Relaxed structures from a DFT study of (CH3)2NNH2 adsorbed on Mo(110) precovered with 4.5 N(CH3)2 per nm²

They can include metastable forms and reference structures, such as a clean host or a free molecule. Learned potentials proposed many of the starting structures, and made any amorphous part.

A slab (C12H38Mo64N7), relaxed in rev-vdW-DF2 with the first 32 atoms held:
121
Lattice="10.9074 0 0 -3.6358 10.2836 0 0 0 27.5" pbc="T T F"
Mo 0 0 6
Mo 2.727 0 6
Mo 5.454 0 6
Mo 8.181 0 6
Mo -0.909 2.571 6
Mo 1.818 2.571 6
Mo 4.545 2.571 6
Mo 7.272 2.571 6
Mo -1.818 5.142 6
Mo 0.909 5.142 6
Mo 3.636 5.142 6
Mo 6.363 5.142 6
Mo -2.727 7.713 6
Mo 0 7.713 6
Mo 2.727 7.713 6
Mo 5.454 7.713 6
Mo 0.909 1.285 8.226
Mo 3.636 1.285 8.226
Mo 6.363 1.285 8.226
Mo 9.089 1.285 8.226
Mo 0 3.856 8.226
Mo 2.727 3.856 8.226
Mo 5.454 3.856 8.226
Mo 8.181 3.856 8.226
Mo -0.909 6.427 8.226
Mo 1.818 6.427 8.226
Mo 4.545 6.427 8.226
Mo 7.272 6.427 8.226
Mo -1.818 8.998 8.226
Mo 0.909 8.998 8.226
Mo 3.636 8.998 8.226
Mo 6.363 8.998 8.226
Mo 8.155 0.016 10.449
Mo 4.548 2.558 10.449
Mo 6.341 5.15 10.448
Mo 3.622 5.152 10.438
Mo 2.749 7.701 10.431
Mo 2.71 0.015 10.462
Mo 5.42 0.022 10.464
Mo 10.876 0.03 10.486
Mo 7.296 2.546 10.485
Mo -0.886 2.555 10.466
Mo 1.839 2.555 10.456
Mo 0.886 5.165 10.468
Mo 9.055 5.179 10.495
Mo -2.69 7.677 10.484
Mo 0.017 7.687 10.476
Mo 5.49 7.683 10.469
Mo 2.73 3.833 12.532
Mo -0.031 3.858 12.527
Mo 5.462 3.853 12.542
Mo 8.175 3.883 12.541
Mo 0.897 9 12.497
Mo 3.657 8.988 12.51
Mo 6.362 8.987 12.523
Mo -1.834 8.99 12.55
Mo 0.89 1.23 12.697
Mo 6.349 1.331 12.661
Mo 1.871 6.396 12.653
Mo 4.536 6.463 12.667
Mo 3.572 1.313 12.755
Mo 9.051 1.274 12.885
Mo -0.82 6.415 12.935
Mo 7.279 6.413 12.935
N 7.468 1.085 14.515
N -0.338 1.419 14.5
N 5.648 6.221 14.515
N 0.909 6.522 14.567
N -2.203 6.625 14.61
H 3.707 9.207 14.646
H -0.377 3.558 14.682
H 5.519 4.045 14.655
H -2.1 8.774 14.732
H 0.737 8.634 14.758
H 1.449 4.51 14.937
H -0.381 10.184 14.912
H 6.841 9.657 14.985
N 3.647 0.838 15.074
H 7.507 3.124 15.058
H 8.701 4.582 15.145
H 5.617 8.254 15.085
H 4.649 0.713 15.317
C -0.211 2.642 15.29
C 5.424 4.981 15.254
C 1.097 7.752 15.328
C 3.658 10.129 15.266
H 3.238 3.286 15.418
C -2.176 7.869 15.375
C 10.655 0.334 15.48
C 7.339 2.145 15.518
C 1.372 5.464 15.471
C 5.415 7.269 15.515
C 8.756 5.566 15.623
H 2.164 7.902 15.569
H 4.409 4.987 15.686
H 0.781 2.688 15.763
H 2.677 10.11 15.786
H 2.379 5.713 15.861
H 4.361 7.254 15.864
H 0.745 0.315 15.955
H 6.324 2.152 15.968
H 7.818 8.002 15.978
H 4.434 9.999 16.046
H 9.931 2.693 16.089
H 6.147 4.853 16.085
H -1.321 7.879 16.072
N 2.926 1.397 16.194
H -1.213 5.619 16.204
H 9.904 0.473 16.284
H 7.922 5.668 16.343
H 0.544 7.739 16.291
H 8.055 1.998 16.351
C 3.333 2.772 16.385
H 0.706 5.338 16.352
H 6.051 7.115 16.41
H 4.385 2.858 16.736
H 2.676 3.249 17.129
H -0.827 9.848 17.223
C 3.155 0.595 17.39
H 4.229 0.569 17.682
H 2.577 1.024 18.221

A slab (C12H38Mo64N7), relaxed in rev-vdW-DF2 with the first 32 atoms held:
121
Lattice="10.9074 0 0 -3.6358 10.2836 0 0 0 27.5" pbc="T T F"
Mo 0 0 6
Mo 2.727 0 6
Mo 5.454 0 6
Mo 8.181 0 6
Mo -0.909 2.571 6
Mo 1.818 2.571 6
Mo 4.545 2.571 6
Mo 7.272 2.571 6
Mo -1.818 5.142 6
Mo 0.909 5.142 6
Mo 3.636 5.142 6
Mo 6.363 5.142 6
Mo -2.727 7.713 6
Mo 0 7.713 6
Mo 2.727 7.713 6
Mo 5.454 7.713 6
Mo 0.909 1.285 8.226
Mo 3.636 1.285 8.226
Mo 6.363 1.285 8.226
Mo 9.089 1.285 8.226
Mo 0 3.856 8.226
Mo 2.727 3.856 8.226
Mo 5.454 3.856 8.226
Mo 8.181 3.856 8.226
Mo -0.909 6.427 8.226
Mo 1.818 6.427 8.226
Mo 4.545 6.427 8.226
Mo 7.272 6.427 8.226
Mo -1.818 8.998 8.226
Mo 0.909 8.998 8.226
Mo 3.636 8.998 8.226
Mo 6.363 8.998 8.226
Mo 2.707 0.013 10.44
Mo -0.888 2.56 10.444
Mo 1.839 2.558 10.436
Mo 6.359 5.133 10.443
Mo 2.724 7.713 10.449
Mo 5.437 0.022 10.49
Mo 8.148 0.033 10.489
Mo 10.875 0.026 10.47
Mo 7.304 2.53 10.501
Mo 4.545 2.558 10.492
Mo 0.919 5.15 10.474
Mo 3.623 5.152 10.472
Mo 9.084 5.153 10.463
Mo -2.715 7.695 10.46
Mo 0.022 7.707 10.452
Mo 5.471 7.704 10.451
Mo -0.014 3.825 12.522
Mo 8.171 3.802 12.548
Mo 5.496 3.856 12.55
Mo 4.626 6.427 12.549
Mo -1.812 9.021 12.525
Mo 3.608 9.002 12.55
Mo 6.385 8.975 12.538
Mo 0.907 8.952 12.561
Mo 0.918 1.237 12.665
Mo 3.586 1.381 12.665
Mo 2.749 3.961 12.7
Mo -0.921 6.35 12.684
Mo 1.778 6.444 12.679
Mo 7.313 6.489 12.697
Mo 6.296 1.247 12.923
Mo 9.065 1.273 12.912
N 4.667 1.339 14.539
N -0.235 1.357 14.493
N 2.472 5.436 14.489
N -2.237 6.422 14.467
H 4.438 8.943 14.453
N 7.67 0.81 14.574
H 4.62 5.835 14.581
H -0.274 3.481 14.688
H 8.51 4.32 14.796
H -1.913 8.518 14.778
H 4.898 3.434 14.877
H 0.913 9.506 14.884
H 6.946 9.568 14.96
H 0.441 5.25 15.08
C 3.675 5.893 15.189
C 4.046 9.742 15.155
C -0.008 2.573 15.27
C -2.103 7.586 15.345
C -0.065 0.246 15.435
C 4.369 0.189 15.402
C 4.479 2.537 15.373
H 7.368 2.75 15.376
C 8.507 5.271 15.361
C 1.423 5.451 15.524
H 3.058 9.445 15.542
H 1.047 2.65 15.588
H 3.406 2.731 15.57
H 3.552 6.921 15.578
H 3.31 0.201 15.724
C 7.578 1.731 15.719
H 0.987 0.178 15.782
H 7.552 5.332 15.923
H 7.883 7.751 15.942
H 1.372 6.449 16.004
H -1.248 7.455 16.042
H 4.773 9.657 15.984
H -1.573 5.204 16.099
H 3.91 5.231 16.051
H -0.645 2.621 16.177
H 4.997 0.191 16.318
H 10.211 0.378 16.333
H 8.513 1.724 16.304
H 1.635 4.707 16.321
H 6.771 1.419 16.404
H 4.988 2.436 16.353
H 6.043 6.892 17.559
H 4.328 7.299 17.827
H 7.666 8.79 17.99
C 5.349 7.443 18.21
N 5.684 8.861 18.196
H 3.727 9.513 18.548
N 7 9.121 18.694
H 8.649 0.424 18.907
C 4.735 9.648 18.967
H 5.405 7.011 19.236
H 7.168 8.562 19.551
H 4.709 9.35 20.04

A slab (C10H30Mo64N5), relaxed in rev-vdW-DF2 with the first 32 atoms held:
109
Lattice="10.9074 0 0 -3.6358 10.2836 0 0 0 27.5" pbc="T T F"
Mo 0 0 6
Mo 2.727 0 6
Mo 5.454 0 6
Mo 8.181 0 6
Mo -0.909 2.571 6
Mo 1.818 2.571 6
Mo 4.545 2.571 6
Mo 7.272 2.571 6
Mo -1.818 5.142 6
Mo 0.909 5.142 6
Mo 3.636 5.142 6
Mo 6.363 5.142 6
Mo -2.727 7.713 6
Mo 0 7.713 6
Mo 2.727 7.713 6
Mo 5.454 7.713 6
Mo 0.909 1.285 8.226
Mo 3.636 1.285 8.226
Mo 6.363 1.285 8.226
Mo 9.089 1.285 8.226
Mo 0 3.856 8.226
Mo 2.727 3.856 8.226
Mo 5.454 3.856 8.226
Mo 8.181 3.856 8.226
Mo -0.909 6.427 8.226
Mo 1.818 6.427 8.226
Mo 4.545 6.427 8.226
Mo 7.272 6.427 8.226
Mo -1.818 8.998 8.226
Mo 0.909 8.998 8.226
Mo 3.636 8.998 8.226
Mo 6.363 8.998 8.226
Mo 1.827 2.566 10.447
Mo 4.551 2.553 10.447
Mo 3.621 5.15 10.437
Mo 6.342 5.152 10.446
Mo 2.746 7.703 10.441
Mo 2.713 0.011 10.455
Mo 5.438 0.009 10.452
Mo 8.161 0.017 10.456
Mo 10.879 0.03 10.482
Mo 7.298 2.543 10.481
Mo -0.886 2.555 10.467
Mo 0.882 5.17 10.472
Mo 9.053 5.179 10.491
Mo -2.692 7.676 10.483
Mo 0.016 7.695 10.477
Mo 5.488 7.684 10.47
Mo 2.721 3.833 12.535
Mo 5.462 3.838 12.529
Mo -0.027 3.867 12.532
Mo 8.181 3.877 12.54
Mo 0.89 9.034 12.536
Mo 3.665 8.993 12.519
Mo 6.371 8.98 12.531
Mo 3.616 1.29 12.61
Mo -1.835 9.011 12.552
Mo 0.913 1.237 12.702
Mo 6.346 1.327 12.682
Mo 1.868 6.407 12.655
Mo 4.528 6.458 12.671
Mo 9.07 1.282 12.896
Mo -0.833 6.415 12.93
Mo 7.262 6.414 12.935
N 7.494 1.086 14.506
N -0.294 1.428 14.507
N 5.598 6.154 14.525
N 0.865 6.614 14.537
H 5.574 3.971 14.619
N -2.223 6.581 14.604
H 3.754 9.204 14.64
H -0.304 3.567 14.696
H 0.562 8.755 14.712
H -1.98 8.712 14.807
H 1.478 4.629 14.994
H 6.885 9.66 14.982
H 7.488 3.123 15.056
H 8.698 4.521 15.065
H 5.593 8.175 15.149
C 5.345 4.886 15.217
C -0.133 2.647 15.296
C 0.998 7.882 15.259
C 3.661 10.13 15.254
C -2.208 7.806 15.407
C 10.72 0.336 15.477
C 7.331 2.142 15.513
H 4.291 4.808 15.539
C 1.34 5.596 15.492
C 5.36 7.182 15.548
H 2.057 8.083 15.486
C 8.702 5.488 15.581
H 0.88 2.695 15.737
H 2.656 10.12 15.716
H 0.828 0.293 15.921
H 6.311 2.12 15.946
H 2.319 5.899 15.911
H 4.301 7.182 15.876
H 7.736 7.977 15.909
H -0.874 2.702 16.119
H 5.986 4.773 16.114
H 4.413 10.009 16.058
H -1.301 5.534 16.214
H -1.437 7.745 16.194
H 0.457 7.864 16.226
H 9.996 0.473 16.305
H 8.05 2.007 16.346
H 0.646 5.473 16.348
H 7.828 5.545 16.255
H 5.977 6.993 16.45
